With r2SCAN, from the optical spectrum, we obtain for Ac1 O3 Ti1 in Pnma, No. 62 (wavelength: 633, thickness: 10) a Drude plasma frequency of 2.06 eV.

Calculations on P3 Te1 Zr4 in P-6m2, No. 187 with DFT (r2SCAN) yield a total magnetic moment per atom of 0.00 Bohr magnetons per atom.

With r2SCAN+rVV10, we obtain for Cu1 Lu1 in Pnma, No. 62 an energy width of the hyperbolic regime of 0.00 eV, a C* of 8, a CIELAB L* of 79, an a* (CIE 1976 L*a*b*) of 5, a yellowness (b*) of 6 and a smallest principal plasma frequency ħω_p of 2.99 eV.

With Boltzmann equation in r2SCAN, we obtain for Al2 Rh2 Ru2 Ti1 Zr1 in R3m, No. 160 (temperature: 300) (remark: without scattering by electrons) a r²SCAN-calculated mean κ_ph at 300 K of 20.5 W/m-K, a lowest principal lattice thermal conductivity at 300 K from the phonon Boltzmann equation with r2SCAN force constants of 20.38 W/m-K and a κ_L,max/κ_L,min at 300 K (r2SCAN, BTE) of 1.01.

With DFT (r2SCAN), we obtain for Al1 Au1 S2(100) in I-42d, No. 122 (remark: perhaps lowered by a distortion) a specific surface energy of 0.28 J m⁻².

With DD-r2SCANH with spin-orbit coupling, we obtain for ordered In0.2Al0.8N in I-4m2, No. 119 a lowest direct band-to-band transition energy minus band gap in DD-r2SCANH of 0.00 eV.

Calculations on Al2 O1 Ti3 in P4132, No. 213 with r2SCAN with the coupling to phonons yield a Sommerfeld coefficient γ (r2SCAN, SOC-corrected where applicable) of 8.66 mJ/(mol K²).

Calculations on Ag1 Au1 Se3 Si1 in Cc, No. 9 with DFT (r2SCAN) yield a bulk modulus B_0 of 21 GPa.